Computed values

1. amorphous Al42Hf30Lu28 oxide: DFT-r2SCAN (remark: a learned potential made the glass) static dielectric constant 13.2
2. TiO2–Nb2O5 glass (91.9 mol% TiO2, 8.1 mol% Nb2O5): DFT-r2SCAN (remark: a learned potential made the glass) static dielectric constant 31.1